DFT results

Formula & Symmetry & Functional & Computed Eg [eV] \\
\hline
trigonal Br1 F1 O1 Ra2 & #156 & HSE06 & 3.65 \\
monoclinic Cu2 Pt2 Ta1 & #12 & r2SCAN & 0.00 \\
triclinic C₄H₆N₆O₆ & #2 & HSE06 & 3.11 \\
orthorhombic As2 Ba1 Ca1 Cd1 & #36 & HSE06 & 1.32 \\